formula & space group & system & method & remark & result \\
\hline
Au8Zn2Sn & C2/m & - & r2SCAN+SOC & - & mean density of states in a window of roughly ±0.4 eV centred on EF 0.271 states/eV per atom \\
Lu₄AuCu₂Ga & R-3m, #166 & lattice fixed to that of Sc₄AuCu₂Ga & MACE-MPA-0 (machine-learned potential) & - & bulk modulus B0 132 GPa \\
CuNbS₃ & P2₁/m, #11 & - & rev-vdW-DF2 & - & mean density of states in a window of roughly ±0.2 eV centred on EF 0.191 states/eV per atom \\
ZrGe2 & P4/nmm & - & HSE06 hybrid DFT & doubtful: it includes the strain energy of another functional's geometry & E_form -0.40 eV/atom \\
CaInBr₃ & Pnma, #62 & - & r2SCAN meta-GGA & - & E_form -1.80 eV/atom \\
Cu₅SnSi & P4/mmm, #123 & uniaxial strain ∥ [110]: -1% & DFT (PBEsol) & - & volume per atom 13.7 Å³/atom \\
V₂Nb₂Ge₃ & R-3m, #166 & - & DFT (PBEsol) & - & mean density of states in a window of roughly ±0.2 eV centred on EF 0.740 states/eV per atom \\
PdCo₄Ag & F-43m, #216 & - & r2SCAN meta-GGA & - & total magnetic moment per atom 1.34 μ_B/atom \\
BaSrAg₂Sb₂ & P-3m1, #164 & - & r2SCAN meta-GGA & - & theoretical direct band gap 0.733 eV \\
Hf4C2TeSe & P-6m2 & - & r2SCAN meta-GGA & - & E_form -1.15 eV/atom \\
Rb2BaZn2S4 & C2/m & - & DFT (PBEsol) & - & conduction-band effective mass 0.30 mₑ \\
SbSO & I4/mmm, #139 & at a pressure of 6 GPa & SevenNet-0 (machine-learned potential) & - & volume per atom 16.4 Å³/atom \\
ScPt₅Sb & P4/mmm, #123 & at a pressure of 3 GPa & PET-OMat-S (machine-learned potential) & - & volume per atom 17.4 Å³/atom \\
MgZnGeSiAs₄ & I-4, #82 & - & DFT (PBEsol) & - & volume per atom 23.0 Å³/atom \\
Fe₄Pt₃Ni₂ & C2/m, #12 & - & r2SCAN meta-GGA & doubtful: it includes the strain energy of another functional's geometry & E_form -0.23 eV/atom \\
VAu₄ & C2/m, #12 & applied [010]–[100] shear of +2.4% & r2SCAN meta-GGA & - & mean density of states in a window of roughly ±0.4 eV centred on EF 0.451 states/eV per atom; E_strain 1.937 meV per atom; τ 1.523 GPa \\